formula & system & theory & difference between the lowest direct and fundamental band gaps (E$_{dir}$ − E$_g$) from G₀W₀ on top of HSE06 [eV] \\
\hline
rock-salt CdSe & start: HSE06 & G₀W₀@HSE06 & 1.39 \\